[r²SCAN] Mg2NiMn3O8 [Cm, #8]: largest site-resolved magnetic moment = 3.79 μ_B, magnetic polarization J = 0.00 T, energy advantage of parallel spin alignment over the best alternative arrangement = -52 meV per magnetic atom
[r2SCAN+U] MnSnO4 [P2/c]: total magnetic moment per atom = 0.0 Bohr magnetons per atom